Simulation summary

Formula	Symmetry	System	Functional	Remark	Result
aluminum-doped HfO2 in the polar Pca2_1 phase, Al on 6.25% of cation sites with compensating V_O on 1.56% of O sites	-	(111) film at 0% biaxial strain, one quasi-random Hf30Al2O63 cell	GGA-PBEsol	not checked against measurements	a-axis lattice constant 5.222 Å; lattice constant b 4.998 Å; c 5.021 Å
strontium-doped ZrO2 in the polar Pca2_1 phase, Sr on 3.12% of cation sites with compensating V_O on 1.56% of O sites	-	(111) film at +1% biaxial strain, one quasi-random Zr31SrO63 cell, uniform polarization reversal through the tetragonal structure	r²SCAN+rVV10	-	mean anion travel with respect to the cation sublattice 0.505 Å; average effective charge carried by an anion during switching -1.97 e
Si	No. 227	ordered alloy with B on 1 of 8 Si sites, neutral Si7B cell of symmetry P-43m, in tension along [111], other stresses relaxed	r²SCAN	not checked against measurements; earlier instabilities weren't tested	ideal tensile strength (first maximum of the true stress) 23.4 GPa; critical engineering strain ε_c at peak tensile stress 18.8 %; relative change in ideal tensile strength (ITS) compared with the undoped material 9.5 %
amorphous HfO2 with 6.7 OH per nm²	-	bis(ethylcyclopentadienyl)ruthenium adsorbed on a full inhibitor layer of 3-hexyne (bound by hexyne + H* → C6H11*; 2.5 per nm²), less one molecule per cell,, 1.19 nm² cell	transition-state theory on rev-vdW-DF2//r²SCAN+rVV10	not checked against measurements; crowded by its periodic images; one patch of a glass that a learned potential made; with estimated vibrations	Arrhenius activation energy of molecular desorption at 250 °C 0.75 eV; decadic logarithm of the molecular desorption rate constant in s⁻¹ at 150 °C 9.3; decadic logarithm of the molecular desorption rate constant in s⁻¹ at 250 °C 11.0; decadic logarithm of the molecular desorption rate constant in s⁻¹ at 350 °C 12.2